Computed values

At the HSE06 on r²SCAN geometries level, an O atom (neighbours Zn at 1.96 Å (which has 4 O), In at 2.08 Å (4 O), In at 2.13 Å (5 O), In at 2.46 Å (5 O); 2.51 Å from the defect) at an O vacancy (charge +2; the missing O was bonded to 1 In, 1 Ga and 1 Zn; nearest metals Ga at 2.0 Å, Zn at 2.1 Å, In at 2.3 Å, Ga at 2.6 Å and Ga at 3.3 Å) in amorphous InGaZnO4 with a low mass density of 5.53 g cm⁻³ (remark: such values missed their lab check; a learned potential made the glass; includes a lasting rearrangement of the glass) shows a C_Q(¹⁷O) of -3.92 MHz and a η (EFG) of 0.40.